Simulation summary

* monoclinic Ta₂Nb₉ (C2/m, #12): DFT-r2SCAN cell parameter a 13.62 Å, length of lattice vector b 4.671 Å, c-axis length 7.186 Å, D_calc 10.03 g/cc, ⟨d_NN⟩ 2.837 Å, angle between the a and c axes of the conventional cell 119.8 deg
* triclinic Cu₅Si₂S₇ (P1, #1), Zn at the Si position, on 1 of 4 sublattice sites: DFT-r2SCAN cell parameter a 5.277 Å, length of lattice vector b 6.360 Å, c-axis length 8.152 Å, ⟨d⟩ from the doped site to its 4 NNs 2.305 Å, volumetric strain based on volume per atom 0.906 %
* tetragonal Sc₂Cu₂In (P4/mbm, #127), Ni at the Cu position, on 1 of 12 sublattice sites: DFT-r2SCAN cell parameter a 7.220 Å, c-axis length 3.413 Å, ⟨d⟩ from the doped site to its 9 NNs 2.691 Å, volumetric strain based on volume per atom -0.679 %
* cubic ZrPtIn (F-43m, #216), Co at the Pt position, on 1 of 8 sublattice sites: DFT-r2SCAN cell parameter a 6.380 Å, ⟨d⟩ from the doped site to its 8 NNs 2.640 Å, volumetric strain based on volume per atom -1.408 %
* AlB2-type YB₂, vanadium at the Y position, on 1 of 8 sublattice sites: DFT-r2SCAN cell parameter a 3.255 Å, c-axis length 3.780 Å, ⟨d⟩ from the doped site to its 12 NNs 2.577 Å, volumetric strain based on volume per atom -4.803 %
* rock-salt ZnO (Fm-3m), N substituting for O, 12.5% N: DFT-r2SCAN cell parameter a 4.277 Å, ⟨d⟩ from the doped site to its 6 NNs 2.103 Å, volumetric strain based on volume per atom -0.136 %
* tetragonal Nb₄ZnSi (P4/mcc, #124), Ge at the Si position, on 1 of 4 sublattice sites: DFT-r2SCAN cell parameter a 6.231 Å, c-axis length 5.126 Å, ⟨d⟩ from the doped site to its 10 NNs 2.655 Å, volumetric strain based on volume per atom 0.567 %
* triclinic NaMoO₂ (P-1, #2): DFT-r2SCAN cell parameter a 5.773 Å, length of lattice vector b 5.837 Å, c-axis length 6.619 Å
* tetragonal Ag₂ZnAlTe₄ (I-4, #82), Ge at the Al position, on 1 of 4 sublattice sites: DFT-r2SCAN cell parameter a 6.319 Å, c-axis length 12.14 Å, ⟨d⟩ from the doped site to its 4 NNs 2.637 Å, volumetric strain based on volume per atom 0.141 %
* rhombohedral Cd₃HgS₂Te₂ (R3m, #160), Bi at the Te position (next to 1 Cd and 3 Hg), on 1 of 8 sublattice sites: DFT-r2SCAN cell parameter a 4.376 Å, c-axis length 43.73 Å, ⟨d⟩ from the doped site to its 4 NNs 2.813 Å, volumetric strain based on volume per atom 0.114 %
* rhombohedral LaYO₂ (R-3m, #166): DFT-r2SCAN cell parameter a 3.853 Å, c-axis length 19.49 Å, D_calc 5.164 g/cc, ⟨d_NN⟩ 2.247 Å, mean nearest-neighbour (NN) distance of yttrium for a coordination number of 2 2.172 Å
* tetragonal MnFe₃PtNi₃ (P4mm, #99): DFT-r2SCAN cell parameter a 2.660 Å, c-axis length 13.81 Å, D_calc 10.09 g/cc, ⟨d_NN⟩ 2.523 Å, minimum interatomic distance 2.487 Å